First-principles data

fourth transition state in the aqueous cleavage of the Nb-N bond of NbO(OH)2-NHNbO(OH)2 (a cluster model of the oxidised surface of a nitride of Nb) by H3PO4, 3 further explicit waters, etchant at 1 mol/L, a path on which the metal first binds the new group; at this point: Nb-N breaks by ωB97M-V/SMD//B3LYP-D4 -> Nb-N Wiberg bond order (bond to the leaving group) 0.06, intrinsic atomic orbital charge on the central Nb 1.84 e, intrinsic atomic orbital charge on the leaving N -0.90 e